Relaxed structures from a DFT study of the aqueous cleavage of the In-O bond of In(OH)2(H2O)-OSn(OH)3 (a cluster model of an oxide of In, Ga, Zn or Sn, such as IGZO or ITO) by HCl; 3 further explicit waters, its parts already together

They can include metastable forms and fragments. Learned potentials proposed many of the starting structures.

An intermediate (1 Cl, 14 H, 1 In, 10 O and 1 Sn atoms, singlet), relaxed in B3LYP-D4 in a continuum of water:
27
pbc="F F F"
O -2.231 -2.416 0.472
Sn -0.245 -2.041 0.804
O -0.161 -3.098 2.562
O 0.359 -3.605 -0.364
O -0.376 -0.724 -0.862
In 0.304 1.308 -1.156
O -0.871 -0.255 1.98
O 1.009 3.504 -1.336
O 1.681 -1.3 1.044
Cl 1.157 0.975 -3.426
O -1.725 1.935 -2.058
O 2.242 0.872 -0.132
O -0.529 1.866 0.693
H -2.519 -3.141 1.047
H -0.424 -2.542 3.311
H 1.327 -3.647 -0.389
H -1.812 -0.304 2.213
H 0.533 4.104 -0.737
H 0.928 3.9 -2.22
H 1.968 -1.369 1.968
H -2.119 1.285 -2.666
H 2.994 0.722 -0.727
H 2.086 -0.014 0.378
H -0.512 -1.214 -1.687
H -2.39 2.073 -1.361
H -0.735 0.661 1.474
H 0.06 2.466 1.175

The products' complex (1 Cl, 14 H, 1 In, 10 O and 1 Sn atoms, singlet), relaxed in B3LYP-D4 in a continuum of water:
27
pbc="F F F"
O 2.344 3.683 -0.726
Sn 1.555 1.842 -0.944
O 2.235 1.736 -2.866
O 0.994 1.746 1.046
O -0.406 1.684 -1.452
In -1.019 -1.827 0.764
O -1.846 0.136 0.053
O 0.231 -0.487 2.005
O 2.45 0.057 -0.567
Cl -0.141 -3.759 2.035
O -2.594 -1.474 2.439
O 0.641 -1.826 -0.748
O -2.371 -2.742 -0.522
H 2.212 4.003 0.181
H 2.189 2.603 -3.299
H 0.364 2.444 1.283
H -2.692 0.014 -0.406
H 1.036 -0.918 2.332
H -1.276 0.709 -0.56
H 3.094 -0.152 -1.263
H -0.514 1.547 -2.407
H 0.309 -1.767 -1.659
H 1.346 -1.105 -0.66
H 0.526 0.411 1.595
H -3.25 -2.189 2.491
H -2.306 -3.705 -0.436
H -3.111 -0.664 2.29
